Ga4LaNiRu2 (10-10) (space group R-3m), slab thickness = 3.6 Å; DFT-r2SCAN; average nearest-neighbor distance: 2.385 Å; vertical distance between the film's topmost and bottommost nuclei: 4.122 Å; minimum distance between any two atoms: 2.289 Å